## inverse Heusler Ti2CoSi
RPBE results
formation energy: -0.34 eV/atom